formula, symmetry, case, method, result, experiment
trigonal Ag2 Al3, #164, under uniaxial strain of -4.5% in the [0001] direction, DFT (PBEsol), N(E) within ~0.2 eV of E_F 0.333 states/eV per atom, -
tetragonal Cu2 Ga1 I1 N2, #119, cell parameters taken from Cu2AlN2I, BLYP, N(E) within ~0.2 eV of E_F 0.432 states/eV per atom, -
Ti, Fm-3m, -, RPBE, N(E) within ~0.2 eV of E_F 1.773 states/eV per atom; average Fermi velocity 3.236 10⁵ m/s; arithmetic mean of the Voigt and Reuss shear moduli 37.26 GPa; Young's modulus (Voigt–Reuss–Hill average) 99.55 GPa; c11 126.3 GPa; c12 88.63 GPa, "Ti (P63/mmc): Young's modulus 110 GPa (approximate); Ti (α hcp, P63/mmc): shear modulus 43 GPa"
tetragonal cesium silver indium chloride, #123, cell parameters taken from Cs2AgGaCl6, DFT (PBEsol), N(E) within ~0.2 eV of E_F 0.099 states/eV per atom, -
monoclinic Co3 Ni3 Pd2, #6, -, DFT (PBE), N(E) within ~0.2 eV of E_F 1.291 states/eV per atom; spin polarisation in the vicinity of the Fermi level -77.13 %; maximum spin magnetic moment on a single atom 1.859 μB, -
antiperovskite Cr3PtN, -, -, rSCAN, N(E) within ~0.2 eV of E_F 0.873 states/eV per atom; spin polarisation in the vicinity of the Fermi level 59.28 %; maximum spin magnetic moment on a single atom 2.046 μB, -
rhombohedral Bi2 Mg1 Zr1, #166, -, DFT (PBEsol), N(E) within ~0.2 eV of E_F 0.433 states/eV per atom; average Fermi velocity 4.925 10⁵ m/s, -
Pd5RuGe3, Amm2, -, WC, N(E) within ~0.2 eV of E_F 0.538 states/eV per atom, -